Calculated properties

| Crystal | Symmetry | Case | Functional | Volume per atom [Å³ per atom] |
|---|---|---|---|---|
| Zn<sub>7</sub>S<sub>4</sub>Se<sub>3</sub> | R3m, rhombohedral | -1.2% biaxial strain in the (0001) plane | MACE-MPA-0 (machine-learned potential) | 21.3 |